r²SCAN predicts that CaMnC2O6 in R-3 has a maximum spin magnetic moment on a single atom of 4.571 Bohr magnetons.
MN12-SX predicts that HfCoF6 in R-3, #148 has a maximum spin magnetic moment on a single atom of 2.817 Bohr magnetons.
optPBE-vdW gives HgMnRb2Cl6 in I4/mmm, #139 (remark: not the ground state) a maximum spin magnetic moment on a single atom of 4.299 Bohr magnetons.
r²SCAN predicts that HfFe2F8 (110) in I-42m, #121 (3.5 Å thick) has a maximum spin magnetic moment on a single atom of 3.400 Bohr magnetons.